Formula	Space group	lab value	Theory	Shear modulus [GPa]	Young's modulus [GPa]	Poisson ratio	Density [g/cm³]	Hydrostatic bulk modulus [GPa]	Universal anisotropy index
Ca₂Zn₄AlSi₃	P4̄m2	-	r²SCAN	44.9	112	0.25	4.18	74.6	0.17
Ta₆MnGa	Pm3̄	-	r²SCAN	105	265	0.26	14.7	184	0.23
ordered W₀.₅Mo₀.₅	Cmmm	-	r²SCAN	144	372	0.29	14.7	297	0.10
TiVSe3	R-3	-	r²SCAN	46.8	116	0.24	5.40	72.8	0.51
SrCoP₂O₇	P2₁/c	-	r2SCAN+U	40.2	102	0.26	3.81	70.1	0.38
parsonsite (Pb₂UO₂(PO₄)₂)	-	density = 6.23 g/cm³ (parsonsite)	r²SCAN	23.4	59.8	0.28	6.23	42.8	2.3
lithium aluminum nitride	Ia3̄	density = 2.33 g/cm³ (antifluorite type)	r²SCAN	110	248	0.13	2.41	112	0.14
LaCu₃Si₂	C2/m	-	r²SCAN	55.1	142	0.29	6.53	113	0.68
Zr₃CoNiCuAl₃	P6̄	-	r²SCAN	77.1	195	0.27	6.18	139	1.0
Ba₃Sr₂Pd₂	C2/m	-	r²SCAN	7.8	20.1	0.28	4.49	14.7	0.79
BaHfN2	I-42d	-	r²SCAN	32.4	86.8	0.34	7.46	82.2	1.5
ScNi2B2C	I4/mmm	-	r²SCAN	78.6	210	0.33	5.43	210	1.3
Mg2InPN4	Pmn21	-	r²SCAN	83.8	213	0.27	4.37	157	0.06
Y₃Mg₂Pd₃	P6₃/mcm	-	r²SCAN	23.9	63.9	0.33	6.04	64.6	0.33
Y₂RhPt	Amm2	-	r²SCAN	32.7	88.9	0.36	9.14	105	1.2
Sc₃O₂Se₂	C2/m	-	r²SCAN	51.9	132	0.27	4.51	96.3	0.85